{"formula": "(101) Fe2B surface", "sg": "I4/mcm, no. 140", "case": "4.8 Å thick film", "xc": "DFT (PBEsol)", "DOS within ~0.2 eV of EF [states/eV per atom]": 0.820, "spin polarization around the Fermi energy [%]": -45.93, "largest local magnetic moment (spin contribution) [μB]": 2.265}
{"formula": "(001) SnOS surface", "sg": "P2_13, no. 198", "case": "11.5 Å thick film", "xc": "DFT (PBEsol)", "VBM depth below vacuum [eV]": 6.2}